First-principles data

Calculations on Be2HgZn2Se5 (R3m) (-1.5% [11-20] uniaxial strain) with r²SCAN yield a harmonic average of the effective mass of holes over crystal directions of 0.472 m_e, a strain energy of 1.237 meV per atom and a uniaxial normal stress (compression negative) of -1.188 GPa.

Calculations on CdHg2S2Se (Cmc21) with PET-MAD-S 1.6 (machine-learned potential) yield a G_VRH of 14.10 GPa, a Hill Young's modulus EH of 38.84 GPa, a polycrystalline Poisson's ratio ν (Hill average) of 0.377, a polycrystalline longitudinal sound velocity of 3.257 km/s, a shear sound speed (polycrystalline) of 1.448 km/s and a θD^el of 162.1 K.

With HSE06+D3, we obtain for C10H6Se2 (P-1) a calculated direct gap Eg,dir of 3.204 eV.

With PBEsol, we obtain for khatyrkite (Al2Cu) ((100) biaxial strain, ε = -2.4%) a DOS within ~0.2 eV of EF of 0.330 states/eV per atom and an avg. in-plane stress (+ = tension) of -5.474 GPa.

Calculations on ZnTaVO6 (Cm) with r²SCAN yield an E_form of -2.54 eV/atom.

Calculations on Ga4N2PAs (P3m1) (P3m1 order with 20% unlike pairs) with GAM yield a DOS within ~0.4 eV of EF of 0.060 states/eV per atom.

With r²SCAN, we obtain for Hf5Ir (C2/m) (constrained to the Ta5Ir lattice) a mean nearest-neighbour distance of 2.730 angstrom and an average distance from the Hf site to its first coordination shell of 2.993 angstrom.

With HSE06, we obtain for Sr3SnTe4 (Pmm2) (-1% [001] uniaxial strain) a calculated direct gap Eg,dir of 1.274 eV, a strain energy of 0.486 meV per atom and a uniaxial normal stress (compression negative) of -0.408 GPa.

With WC, we obtain for Al3PAs2 (I-4m2) a calculated bandgap energy of 1.32 eV.

With PET-OMat-S (machine-learned potential), we obtain for PbZn4S4Te (Imm2) an average volume per atom of 24.4 A^3/atom.

Calculations on HgSnBi2 (Pm-3m) with HSE06 yield a DOS within ~0.4 eV of EF of 0.481 states/eV per atom.

With PET-OMat-S (machine-learned potential), we obtain for Hf8Ni4As3P (Cm) an average volume per atom of 17.0 A^3/atom.

With mBEEF, we obtain for Ti2VS2Se4 (P3m1) a magnetic moment per atom of 0.12 Bohr magnetons per atom.

Calculations on PtPd2Al (Fmmm) (-2% [100] uniaxial strain) with r²SCAN yield a largest Pd–ligand distance in the first coordination shell of 3.135 angstrom and an average strain perpendicular to the loading direction of 0.915 %.

Calculations on B20 MnGe with PBEsol+DMFT yield a maximum long-time d-shell magnetic moment in the paramagnetic phase of 1.259 Bohr magnetons, a maximum short-time (τ = 0) d-shell moment of 2.288 Bohr magnetons and a quasiparticle mass enhancement of 2.714.

Calculations on C20H12N4NiS8 (P-1) (2 GPa) with LDA yield a magnetic moment per atom of 0.00 Bohr magnetons per atom.